[PBEsol] ScTaP2 [P4/mmm] (remark: without LO-TO splitting): highest Γ-point phonon frequency = 411 cm-1
[PET-OMat-S (machine-learned potential)] ordered LiIn0.5Ga0.5Te2 [I-4]: G_VRH = 12.13 GPa, isotropic Young's modulus in the Voigt–Reuss–Hill (VRH) scheme = 31.28 GPa, elastic tensor component C11 = 34.72 GPa, elastic tensor component C12 = 18.20 GPa, elastic tensor component C13 = 20.00 GPa, elastic tensor component C33 = 37.11 GPa
[SCAN+rVV10] ordered In0.2Ga0.8As0.8Sb0.2 [Cm] (remark: doubtful: it includes the strain energy of another functional's geometry): ΔH_f = -0.28 eV per atom
[PET-OMAD-S (machine-learned potential)] LuSc3N4 [P4/mmm] (remark: without LO-TO splitting): highest Γ-point phonon frequency = 614 cm-1